Computed values

IrCo in R-3m, -0.75% biaxial strain in the (0001) plane / GGA-PBE (remark: not the ground state) / density of states within about 0.2 eV of the Fermi level 1.423 states/eV per atom / mean Fermi velocity 3.817 10⁵ m/s / spin polarisation near the Fermi level -12.01 % / largest spin moment on one atom 1.544 μB / energy relative to the unstrained cell 3.019 meV/atom / mean in-plane stress, positive in tension -4.947 GPa
Rb2PdAgF6 in I4/mmm / r²SCAN / density of states within about 0.2 eV of the Fermi level 0.359 states/eV per atom
Hf3VSe8, 2D slab, biaxial in-plane strain ε = -1.6% / GGA-PBEsol (remark: doubtful: the average over energy may be far from the value at the Fermi level itself, and can even change the other way) / density of states within about 0.2 eV of the Fermi level 0.436 states/eV per atom
Zr4CN3 in Cmmm, #65, under uniaxial strain of +2% in the [001] direction, other dimensions fixed / SCAN / density of states within about 0.2 eV of the Fermi level 0.283 states/eV per atom